Calculated properties

Crystal & Space group & Case & Theory & Remark & Result \\
\hline
In2PdNi & P4/mmm & +2.25% shear strain between [001] and [100] & SCAN+rVV10 & - & DOS within ~0.2 eV of E$_F$ 0.374 states/eV per atom; ⟨v$_F$⟩ 8.362 10⁵ m/s; total energy per atom referenced to zero strain 1.897 meV/atom; shear stress τ 1.622 GPa \\
AuIn$_2$Sn$_2$Sb & R-3m & - & optB88-vdW & - & DOS within ~0.2 eV of E$_F$ 0.395 states/eV per atom \\
HfRuPdGa & I-4m2 & - & PBEsol+SOC & - & DOS within ~0.2 eV of E$_F$ 0.284 states/eV per atom; ⟨v$_F$⟩ 6.493 10⁵ m/s \\
TiCdGa$_2$ & P4/mmm & - & MS-PBEl & - & DOS within ~0.2 eV of E$_F$ 0.361 states/eV per atom; ⟨v$_F$⟩ 5.953 10⁵ m/s \\
BAl2P3 & Immm & - & HSE06 & - & DOS within ~0.2 eV of E$_F$ 0.303 states/eV per atom \\
Ce$_2$Rh & R-3m & - & r²SCAN & - & DOS within ~0.2 eV of E$_F$ 2.545 states/eV per atom; ⟨v$_F$⟩ 1.479 10⁵ m/s \\
Ca$_3$PdAl$_3$Ge$_2$ & P-62m & - & r2SCAN+SOC & doubtful & DOS within ~0.2 eV of E$_F$ 0.392 states/eV per atom \\
MgTaGe & P4/nmm & - & r2SCAN+SOC & - & DOS within ~0.2 eV of E$_F$ 0.369 states/eV per atom \\